Crystal, System, Functional, Remark, Result
decomposition of adsorbed CH3OH to adsorbed CH3 and adsorbed OH on Mo(110) with 10.7 preadsorbed O atoms per nm², slab cell with a surface area of 1.12 nm², r2SCAN+rVV10//rev-vdW-DF2, the same calculation in rev-vdW-DF2 missed its lab check on clean surfaces' barriers; the layer has a lower arrangement that the search missed, "energy barrier for the surface reaction from the adsorbed initial state 1.36 eV; reverse barrier height, E_b,rev, from products at infinite separation on the surface 2.90 eV; TS energy vs. gas-phase reactant 0.17 eV; change in transition-state energy from the clean surface, with both energies relative to the gas -0.02 eV"
reaction Ni(CH2CHCH2)(Cp)* → Ni(CH2CHCH)(Cp)* + H* on Si-terminated NiSi2(111) precovered with 5.2 CH2CHCH2 per nm², slab cell with a surface area of 1.15 nm², rev-vdW-DF2, "this method missed its lab check on clean surfaces' barriers; the surface itself rearranges; the layer rearranges into a lower form than its reference; the layer has a lower arrangement that the search missed; counts from the reactant's rearranged layer; the top may be too high, as its layer is in a higher form than the reactant's; the search may have missed a lower arrangement of the layer", energy barrier for the surface reaction from the adsorbed initial state 1.96 eV
"SiH3CH3* → SiH2CH3* + H* step on Ni-terminated δ-Ni2Si(100), indexed with b < a < c, at an Cl precoverage of 5.7 nm⁻²", slab cell with a surface area of 1.05 nm², optB88-vdW//rev-vdW-DF2, the same calculation in rev-vdW-DF2 missed its lab check on clean surfaces' barriers; the saddle is mainly another motion than the bond's breaking, "energy barrier for the surface reaction from the adsorbed initial state 0.44 eV; TS energy vs. gas-phase reactant -0.97 eV; change in transition-state energy from the clean surface, with both energies relative to the gas 0.48 eV"
the reaction (CH3)3CNH2* → CH3C(CH2)(CH3)NH2* + H* on Ir(111) precovered with 7.8 CO per nm², 1.03 nm² cell, r2SCAN+rVV10//rev-vdW-DF2, "the same calculation in rev-vdW-DF2 missed its lab check on clean surfaces' barriers; the layer rearranges into a higher form than its reference, and a lower one may exist", "energy barrier for the surface reaction from the adsorbed initial state 1.12 eV; TS energy vs. gas-phase reactant -0.05 eV; change in transition-state energy from the clean surface, with both energies relative to the gas 1.22 eV"
SiHCl3* dissociation to SiCl3* and H* on the Co/Si-terminated CoSi(100) surface at a preadsorbed CH2CHCH2 coverage of 3.4 nm⁻², slab cell with a surface area of 1.17 nm², r2SCAN+rVV10//rev-vdW-DF2, "the same calculation in rev-vdW-DF2 missed its lab check on clean surfaces' barriers; the layer rearranges into a higher form than its reference, and a lower one may exist; the slab's lower magnetic state isn't used", energy barrier for the surface reaction from the adsorbed initial state 0.17 eV; TS energy vs. gas-phase reactant -0.97 eV
the reaction Co(acac)2* → Co(acac)* + acac* on Si-terminated CoSi2(111) precovered with 6.1 Co per nm², "1.49 nm² cell, acac: acetylacetonate", RPBE//rev-vdW-DF2, "the barrier may be too high, as the path starts above the reactants' lowest state", "energy barrier for the surface reaction from the adsorbed initial state 0.63 eV; TS energy vs. gas-phase reactant 0.29 eV; change in transition-state energy from the clean surface, with both energies relative to the gas -0.74 eV"
reaction Ti(N(CH3)2)2Cl2* → Ti(N(CH3)2)2Cl* + Cl* on Al-terminated Al3Ti(110) precovered with 17.1 Al per nm², slab cell with a surface area of 1.4 nm², r2SCAN+rVV10//rev-vdW-DF2, the same calculation in rev-vdW-DF2 missed its lab check on clean surfaces' barriers, "energy barrier for the surface reaction from the adsorbed initial state 0.43 eV; TS energy vs. gas-phase reactant -0.36 eV; change in transition-state energy from the clean surface, with both energies relative to the gas 1.45 eV"
"loss of one H atom from adsorbed CH3C(CH)OH to the surface, forming CH3C(CH)O* and H*, on Al-terminated NiAl(100)", -, RPBE//rev-vdW-DF2, -, energy barrier for the surface reaction from the adsorbed initial state 0.31 eV
reaction Ru(Me-amd)2(CO)2* → Ru(Me-amd)(CO)2* + Me-amd* on Ru(10-15) precovered with 10.6 B per nm², "1.69 nm² cell, Me-amd: N,N'-dimethylacetamidinate", optB88-vdW//rev-vdW-DF2, "the same calculation in rev-vdW-DF2 missed its lab check on clean surfaces' barriers; the surface itself rearranges; a bond is so stretched that an adsorbate may be little more than its pieces; the search may have missed a lower arrangement of the layer; only an estimate, as no saddle converged", energy barrier for the surface reaction from the adsorbed initial state 0.20 eV
reaction Rh(EtCp)(cod)* → Rh(cyclo[CCH2CH2CHCHCH2CH2CH])(EtCp)* + H* on Rh(100), "cod: 1,5-cyclooctadiene", RPBE//rev-vdW-DF2, "an adsorbed state has a lower form, perhaps behind a barrier; the path may rise further; only an estimate, as no saddle converged; further bonds break past the saddle; the reactant is unbound in this method, so this means little", energy barrier for the surface reaction from the adsorbed initial state 0.06 eV
the reaction Ru(C2H5)Cl(CO)3* → RuCl(CO)3* + C2H5* on Al/Ru-terminated RuAl(110), -, RPBE//rev-vdW-DF2, a ligand is bound by another atom than usual, energy barrier for the surface reaction from the adsorbed initial state 1.69 eV
*SiH3CH3 → *SiH2CH3 + *H on the Si/Ti-terminated Ti5Si3(0001) facet, -, r2SCAN+rVV10//rev-vdW-DF2, "the same calculation in rev-vdW-DF2 missed its lab check; run without spin, with rev-vdW-DF2's change with spin added; the program warned about an electronic state; it probably has a faster way to split", energy barrier for the surface reaction from the adsorbed initial state 0.49 eV; TS energy vs. gas-phase reactant -2.17 eV